Calculated properties

| Compound | Symmetry | Case | Method | Remark | Result |
|---|---|---|---|---|---|
| HfO2 | No. 29 | Sc-on-Hf substitution next to a C-on-O substitution, lowest-energy configuration for each charge state | HSE06 | the supercell may bias an open shell's anisotropy; not checked against measurements | minimum eigenvalue of the elastic dipole tensor P(q = +2), electron chemical potential at the VBM (positive for a defect that expands the host) -1.0 eV; intermediate principal component of the defect elastic dipole in charge state +2, Fermi energy at the valence-band maximum, positive for a defect that expands the host 9.3 eV; P_max(q = +2, E_F = E_VBM), largest eigenvalue of the elastic dipole tensor (positive = expansion) 12.3 eV |
| wurtzite GaN | P63mc | Fe on Ga's site next to Li on Ga's site, in its lowest form at each charge | DD-r²SCAN | not checked against measurements | minimum eigenvalue of the elastic dipole tensor P(q = -1), electron chemical potential at the VBM (positive for a defect that expands the host) 1.6 eV; intermediate principal component of the defect elastic dipole in charge state -1, Fermi energy at the valence-band maximum, positive for a defect that expands the host 3.4 eV; P_max(q = -1, E_F = E_VBM), largest eigenvalue of the elastic dipole tensor (positive = expansion) 4.6 eV |
| α-Al2O3 | No. 167 | Pt at an interstitial site, lowest-energy state along the hop path | r2SCAN | a rival form or path lies close; the supercell may bias an open shell's anisotropy; not checked against measurements | minimum eigenvalue of the elastic dipole tensor P(q = +2), electron chemical potential at the VBM (positive for a defect that expands the host) 22.3 eV; intermediate principal component of the defect elastic dipole in charge state +2, Fermi energy at the valence-band maximum, positive for a defect that expands the host 27.4 eV; P_max(q = +2, E_F = E_VBM), largest eigenvalue of the elastic dipole tensor (positive = expansion) 58.9 eV |
| 4H-SiC | No. 186 | Ti-on-Si substitution next to a P-on-Si substitution, lowest-energy configuration for each charge state | HSE06 | not checked against measurements | lowest eigenvalue of the elastic dipole tensor in charge state 0 (positive for lattice expansion) 1.2 eV; intermediate eigenvalue of the elastic dipole tensor in charge state 0 (positive for lattice expansion) 6.5 eV; elastic dipole tensor, max. principal value (q = 0, > 0 for expansion) 11.8 eV |